Computed values

Formula	Symmetry	Case	Theory	Remark	Result
Al2Cu	I4/mcm	randomly placed interstitial C atoms, 11.9 defects per 100 lattice sites	PBEsol	-	Fermi-level DOS per atom 0.25 states/(eV atom)
bare Mo(110) surface	-	(dimethylamino)dimethyl(octyl)silane adsorbed, 1.54 nm² surface unit cell	r2SCAN+rVV10	crowded by its periodic images	adsorption-induced change in cell dipole moment, positive with the positive end outward 1.09 e Å; work function change ΔΦ on adsorption -1.30 eV; ZPVE contribution to the adsorption energy -0.09 eV; harmonic-limit adsorption entropy at 250 °C, 1 bar -249 J/(mol K)
conversion of Ta(CH3O)(NH)* + H* to Ta(NH)* + CH3OH* on the N termination of ε-TaN(10-11)	-	-	rev-vdW-DF2	this method missed its lab check; only an estimate, as no saddle converged	E_a relative to separately adsorbed reactants 2.61 eV
reaction H2* → 2 H* on Si-terminated CoSi2(111) precovered with 13.5 Si per nm²	-	1.12 nm² surface supercell	harmonic transition-state theory on r2SCAN+rVV10//rev-vdW-DF2	the same calculation in rev-vdW-DF2 missed its lab check on clean surfaces' barriers; the saddle has no imaginary mode on a rigid slab	log10(k_f/s⁻¹) at 200 °C 4.7; log10(k_f/s⁻¹) at 300 °C 5.6; log10(k_f/s⁻¹) at 400 °C 6.2; common logarithm of the rate constant of the back reaction in s⁻¹ per site, at 300 °C and unit coverages 0.1; log10 of the reactive uptake coefficient per gas-surface collision at T = 300 °C -6.2
surface-bound H2 on (10-11)-oriented hexagonal MoSi2 with silicon termination	-	-	rev-vdW-DF2	this method missed its lab check	E_ad (negative = bound) -0.06 eV
F⁻ formation from gaseous CF3COF by electron-induced ion-pair dissociation, leaving CF2CFO⁺	-	parent molecule: trifluoroacetyl fluoride	PBE0-D3(BJ)//ωB97X-D3(BJ)	not checked against measurements	thermodynamic energy threshold E_thr at 0 K 11.20 eV
isolated Be⁰–Co⁰ atom pair	-	state: lowest found, energy reference: free atoms	scalar-relativistic PBE0	not checked against measurements	potential energy of interaction with the atoms 0.1 Å apart 7789.3 eV; potential energy of interaction with the atoms 0.125 Å apart 5446.8 eV; potential energy of interaction with the atoms 0.15 Å apart 3987.6 eV; potential energy of interaction with the atoms 0.2 Å apart 2303.1 eV; potential energy of interaction with the atoms 0.25 Å apart 1416.6 eV; potential energy of interaction with the atoms 0.3 Å apart 917.7 eV
the gas-phase reaction GaMe2(NEtMe) → GaHMe2 + MeN=CHMe	-	-	transition-state theory on PBE0-D3(BJ)	not checked against measurements	log10 of the HPL rate constant k∞ in s⁻¹ at 200 °C -3.8; log10 of the HPL rate constant k∞ in s⁻¹ at 300 °C -0.8; log10 of the HPL rate constant k∞ in s⁻¹ at 400 °C 1.3
bare TiN(100)	-	reaction RuCp2 → C10H9Ru* + H* (by C-H scission, with the H going to the surface's N; RuCp2 = bis(cyclopentadienyl)ruthenium) at a full inhibitor layer of 3-hexyne (bound by hexyne → C6H9* + ½ H2; 2.8 per nm²), 1.78 nm² cell	optB88-vdW//r2SCAN+rVV10	not checked against measurements; a spectator ligand has slipped on or left its metal	ΔE_r for forming the adsorbed products from the non-interacting reactants 2.32 eV
substitutional ruthenium on an copper site in a-Cu50Ta50	-	arithmetic mean over sites	r2SCAN	this method missed its lab check; a learned potential made the glass; only 2 sites gave a value; sites were chosen for an easy hop of the host's atom	ΔQ relative to Cu self-diffusion (ΔE_m − E_b, vacancy mechanism, E_b > 0 for attraction) 0.02 eV
amorphous InGaZnO4 (cooled at 270 K/ps)	-	O atom (bonded to 2 In and 1 Ga; 3.89 Å from the defect) at an O vacancy (charge +2; the missing O was bonded to 3 In and 1 Zn; nearest metals In at 1.8 Å, Zn at 2.2 Å, In at 2.4 Å, In at 2.6 Å and Zn at 3.3 Å)	LAK on r2SCAN geometries	such values missed their lab check; a learned potential made the glass; includes a lasting rearrangement of the glass	NQCC C_Q for ¹⁷O 5.54 MHz
gas-phase dissociation RuMeF → RuF + CH3	-	-	CCSD(T)//ωB97X-D3(BJ)	not checked against measurements	bond dissociation energy at 0 K 2.65 eV
OH-terminated α-cristobalite SiO2(101), 4.9 single SiOH/nm²	-	reaction O-Ru(C5H5)* + H2 → O-RuH* + CpH (co-reactant's ligand exchange; following O-H* + RuCp2 → O-Ru(C5H5)* + CpH; the grafted Ru is bonded to one O and one OH of the surface), surface cell area 1.63 nm²	r2SCAN+rVV10	-	zero-point energy correction to the activation energy from the adsorbed state 0.05 eV; zero-point energy correction to the transition-state energy relative to the separated reactants 0.21 eV; zero-point energy correction to the adsorption energy before reaction 0.16 eV; ΔE_ZPE of the overall reaction, from separated reactants to separated products 0.14 eV
SiO2 on Si0.5Ge0.5(001) biaxially strained to the Si lattice constant	-	O atom (bonded to 2 Si at 1.61 to 1.68 Å with an angle of 134°; 3.3 Å from the defect's centre; 0.8 Å into the amorphous SiO2 from the interface) at a Si dangling bond (backed by two Si and one Ge) (charge -1; 0.5 Å into the Si0.5Ge0.5 from the interface) in a stack	r2SCAN ΔSCF on HSE06 geometries	atoms' shifts narrowly missed their lab check; one small model of the interface; the alloy is an ordered stand-in	O 1s binding energy shift relative to the average inside the defect-free amorphous SiO2 -1.68 eV
the gas-phase dissociative ionization e⁻ + Ge(NHMe)(NEtMe) → Ge(NEtMe)⁺ + NHMe + 2 e⁻	-	-	r2SCAN-D4//ωB97X-D3(BJ)	not checked against measurements	thermodynamic energy threshold E_thr at 0 K 9.43 eV
hydroxylated anatase TiO2(001), with 4.7 terminal OH per nm²	-	etch step *Ti + *OH + HF(g) + H2O(g) → *Ti-F + H2O(g) + H2O(g) (HF turning OH into H2O, with H2O as the proton's relay), 1.28 nm² cell	r2SCAN+rVV10	not checked against measurements; other bonds change too	overall reaction energy, separated reactants to separated products -0.42 eV; reaction energy before product desorption, relative to the separated reactants -1.53 eV; desorption energy of the two gaseous products together 1.11 eV
pristine Al(111)	-	Cl atom (in Cl3Mo; bonded to Mo, and to Al of the surface; one of 3 alike) of the adsorbed product of the step MoCl4* → MoCl3* + Cl* (earlier: MoCl5 dissociates at its bond to Cl), adsorbed at an areal density of 0.91/nm²	PBEsol ΔSCF on r2SCAN+rVV10 geometries	not checked against measurements; the product may have lower forms	Cl 2p3/2 core-level shift (CLS) from Cl bound to H in gas-phase HCl after conversion to the vacuum scale by adding the adsorbate-free surface's work function -4.48 eV
the aqueous reaction NH2OH + Si(OH)3(OSiF3) → SiF3(ONH2) + Si(OH)4	-	undissociated molecules at 1 mol/L in pure water, no explicit solvent	PBE0-D3(BJ)/SMD//B3LYP-D4	checked against only a few measurements	Gibbs free energy of reaction at 25 °C 19.8 kJ mol⁻¹
freestanding HfO2 membrane with (001) faces and 6 cation layers, derived from the polar oIII polymorph (Pca2_1)	-	polar axis along c, 1×2 supercell (52 Å²) with 2 OH⁻ adsorbed on the positive surface and 2 H⁺ on the negative surface, 1 Ca substituting for Hf and 1 oxygen vacancy, dopants in the outermost cation layer of the positive polar surface	LDA on r2SCAN+rVV10 geometries	the same calculation in r2SCAN+rVV10 missed its lab check	segregation energy from the film's middle (negative if favorable) -0.452 eV per Ca
otherwise hydrogen-saturated 2×1 silicon (001) surface	-	band of the antisymmetric Ge-H stretch of GeH3 bonded to Ge (2 modes per cell) at the reacting site before the step GeH3* → GeH* + H2(g) (at the two atoms of one dimer (Ge-GeH3 and Ge-H)), 2.4 nm² supercell	rev-vdW-DF2	-	⟨d⟩ of the stretching bonds 1.541 Å
Cu	Fm-3m	interstitial sulfur diffusion	RPBE + harmonic transition-state theory on rescaled r2SCAN geometries and vibrations	not checked against measurements; the small cell strains the saddle, raising its energy; most of the impurity would be trapped at vacancies, so a measured diffusivity would be lower	base-10 logarithm of the diffusivity D (m²/s) at 100 °C -13.4; base-10 logarithm of the diffusivity D (m²/s) at 400 °C -10.2; base-10 logarithm of the diffusivity D (m²/s) at 800 °C -8.7; diffusion activation energy Q (from the slope of the Arrhenius plot at 400 °C) 0.54 eV; log10 of the diffusion pre-exponential factor D_0 (m²/s) at 400 °C -6.1
CH2CHNH2 on the Ni/Si-terminated NiSi(010) surface (b < a < c setting)	-	-	detailed balance with unit sticking on optB88-vdW//rev-vdW-DF2	the same calculation in rev-vdW-DF2 missed its lab check on binding energies	desorption rate constant at 200 °C, log10(k/s⁻¹) -5.0; desorption rate constant at 300 °C, log10(k/s⁻¹) -0.8; desorption rate constant at 400 °C, log10(k/s⁻¹) 2.1
WS2 (2H polytype, P63/mmc) containing 7.7×10²⁰ Nb atoms per cm³ on 4.17% of its W lattice sites	-	layered bulk, periodic dopants (q = 0), undoped r2SCAN+rVV10 cell, w/o SOC	r2SCAN on r2SCAN+rVV10 geometries	not checked against measurements	impurity potential seen by holes 0.67 eV from E_V at a crystal momentum transfer of 0.66 Å⁻¹ (rms matrix element × V_cell) 82 eV Å³
the fcc Rh(111) / 7 atomic planes of hcp Ti(0001) / fcc Rh(111) junction	-	listed from the bottom up, matched at 16:13:16 surface cells, strained by up to 1%, each crystal's close-packed rows turned from the last one's by 14° then 14°, the two leads twinned	RPBE	the same calculation in r2SCAN missed its lab check; an idealized interface	work of adhesion between the titanium and the upper rhodium 4.70 J/m2